Computed values

WC predicts that CoPdNi2N in P4/mmm (remark: not the ground state) has a magnetic moment per atom of 0.00 μB/atom.
r²SCAN predicts that trigonal Bi1 F6 K2 in P3̄m1 (remark: doubtful: the average over energy may be far from the value at the Fermi level itself, and can even change the other way) has an average DOS within approximately ±0.4 eV of the Fermi level of 0.278 states/eV per atom.
GGA-PBEsol gives tetragonal Cu1 Nb2 Zr2 in I4/mmm an atomic volume of 18.1 A^3/atom.
HSEsol gives orthorhombic Al1 Pd1 Y1 Zn2 in Imm2 (remark: without LO-TO splitting) a highest-frequency Γ mode without LO–TO splitting of 279 cm^-1.
PET-OMAD-S+D3(BJ) (machine-learned potential) predicts that tetragonal ordered Hg₀.₆Zn₀.₄Te in I4̄m2 (+2.4% [001] uniaxial strain) has an E(ε) − E(0) of 1.258 meV atom⁻¹ and an applied uniaxial stress (σ > 0 for tension) of 0.560 GPa.
mBEEF gives tetragonal Mn2 Sc1 Si2 in I4/mmm (remark: doubtful) an atomic volume of 14.6 A^3/atom.
HSEsol gives β-Sn in I41/amd (-1.2% biaxial strain in the (100) plane) an average DOS within approximately ±0.2 eV of the Fermi level of 0.403 states/eV per atom and a mean Fermi velocity ⟨v_F⟩ of 14.75 10⁵ m/s.
r²SCAN predicts that orthorhombic Ni2 Pd1 Pt1 V2 in Pmm2 (-0.5% isotropic strain within the (100) plane) (remark: without LO-TO splitting) has a highest-frequency Γ mode without LO–TO splitting of 277 cm^-1.